First-principles data

amorphous Si3N4 surface with 4.3 NH2 nm⁻² and 4.3 NH nm⁻², reaction RuO4 → RuO4* (in which the surface's Si-N bond parts) at a full inhibitor layer of HCOOH (bound by HCOOH + NH2* → CHO2* + NH3; 4.3 per nm²), 1.16 nm² cell, gas at 10 Pa
functional: transition-state theory on r²SCAN+rVV10
remark: not checked against measurements; from a constrained structure, not a true saddle; its edge-sharing tetrahedra may be unusually reactive; one patch of a glass that a learned potential made; other bonds change too; the final products' energy is unknown; the slab has a lower form; with estimated vibrations
common logarithm of the net per-site reaction rate in s⁻¹ at 150 °C, competition from other reactions ignored: -35.8
common logarithm of the net per-site reaction rate in s⁻¹ at 250 °C, competition from other reactions ignored: -28.8
common logarithm of the net per-site reaction rate in s⁻¹ at 350 °C, competition from other reactions ignored: -24.0

AlBr2I surface species on an Al3Ta(110) slab with aluminum termination
functional: optB88-vdW//rev-vdW-DF2
remark: the same calculation in rev-vdW-DF2 missed its lab check on binding energies
harmonic Gibbs free energy of adsorption at 10 Pa and 200 °C: -1.11 eV
harmonic Gibbs free energy of adsorption at 10 Pa and 300 °C: -0.84 eV
harmonic Gibbs free energy of adsorption at 10 Pa and 400 °C: -0.57 eV